First-principles data

crystal  case  method  result
fourth transition state in the aqueous cleavage of the B-O bond of B(OH)2-OSi(OH)3 (a cluster model of borosilicate glass) by water  2 further explicit waters, in pure water, associative path; at this point: B-O breaks and H transfer  B3LYP-D4/C-PCM  B(central)–O(leaving) bond length 1.615 Å; unsigned wavenumber of the imaginary mode 546 cm-1
third transition state in the aqueous cleavage of the B-O bond of B(OH)2-OSi(OH)3 (a cluster model of borosilicate glass) by water  4 further explicit waters, in pure water, associative path; at this point: B-O breaks and 2 H transfers  B3LYP-D4/C-PCM  B(central)–O(leaving) bond length 1.608 Å; unsigned wavenumber of the imaginary mode 582 cm-1
the product complex of the gas-phase ligand exchange Ir(hfac)(CO)2 + BH3 → IrH(CO)2 + BH2OC(CF3)(CHC(CF3)(O))  singlet; hfac: hexafluoroacetylacetonate  ωB97X-D3(BJ)  B-O internuclear distance for the bond formed in going from reactants to products 1.47 Å; Mayer bond index of the B-O bond that the reaction creates 1.50
second transition state in the aqueous cleavage of the B-O bond of B(OH)2-OSi(OH)3 (a cluster model of borosilicate glass) by water  6 further explicit waters, in pure water, associative path; at this point: H transfer  B3LYP-D4/C-PCM  B(central)–O(leaving) bond length 1.463 Å; unsigned wavenumber of the imaginary mode 511 cm-1